crystal  symmetry  case  functional  result
PdO2  P-3m1  -  PET-MAD-S 1.6+D3(BJ) (machine-learned potential)  lowest Γ-point phonon frequency excluding acoustic modes (imaginary reported as negative) 502.4 cm⁻¹; directionally averaged lattice thermal conductivity κL at room temperature 135.2 W/(m K); κL perpendicular to c at room temperature 200.9 W/(m K); c-axis κ_lat at room temperature 3.943 W/(m K); average lattice thermal conductivity of the isotopically pure crystal at room temperature 161.6 W/(m K)
La2Hf2O7 (lanthanum hafnium oxide)  Fd-3m  fixed Lu2Hf2O7 cell  DFT (PBEsol)  lowest Γ-point phonon frequency excluding acoustic modes (imaginary reported as negative) 68.67 cm⁻¹; mean clamped-ion dielectric constant 4.824; n_avg (long-wavelength limit, mean over directions) 2.196; Δn (ne − no) 0.000
In5P2AsN2  R3m  -  DFT (PBEsol)  lowest Γ-point phonon frequency excluding acoustic modes (imaginary reported as negative) 31.98 cm⁻¹
In5Al2P4As3  R3m  -  HISS  lowest Γ-point phonon frequency excluding acoustic modes (imaginary reported as negative) 32.89 cm⁻¹
Si3Ge2Sn  Imm2  -  DFT (LDA)  lowest Γ-point phonon frequency excluding acoustic modes (imaginary reported as negative) 74.97 cm⁻¹
CuAlTe2 (copper aluminum telluride)  R3m  uniaxially strained by +3% along [1-100]  DFT (PBEsol)  lowest Γ-point phonon frequency excluding acoustic modes (imaginary reported as negative) 37.77 cm⁻¹
PbMgO2  Pnma  at 8 GPa  DFT (r2SCAN)  lowest Γ-point phonon frequency excluding acoustic modes (imaginary reported as negative) 51.66 cm⁻¹; mean clamped-ion dielectric constant 5.845; n_avg (long-wavelength limit, mean over directions) 2.418
Mg2IrPtCu4  I4/mmm  -  DFT (r2SCAN)  lowest Γ-point phonon frequency excluding acoustic modes (imaginary reported as negative) 68.51 cm⁻¹